Simulation summary

trigonal La<sub>3</sub>Ga<sub>5</sub>SiO<sub>14</sub> (space group P3, trigonal) by r2SCAN, static, by perturbation theory => powder-averaged static SHG coefficient 1.55 pm/V, maximum co-polarised NLO coefficient d in the static limit 2.22 pm/V
rhombohedral NbSeCl (space group R3m, rhombohedral) by r2SCAN, static, by perturbation theory => powder-averaged static SHG coefficient 81.80 pm/V, maximum co-polarised NLO coefficient d in the static limit 126.62 pm/V